formula; symmetry; functional; incompressibility [GPa]; experimental value
AuAlO2; R-3m; r2SCAN+rVV10; 200; -
B₂CoGaO₆; C2/c, monoclinic; r2SCAN+U; 272; -
Mg₅Rh₆Tl; Immm, orthorhombic; r²SCAN; 134; -
BeIr₃Ru₂; P4/mmm, tetragonal; r²SCAN; 330; -
BaO₃V; P6₃/mmc, hexagonal; r²SCAN; 137; -
Be2SeS; I-42d; r2SCAN+rVV10; 90; -
anti-ThCr2Si2-type BiLa₂O₂; -; r²SCAN; 64; -
BeTe; P6₃mc, hexagonal; r2SCAN+rVV10; 61; BeTe (F-43m): bulk modulus 66.8 GPa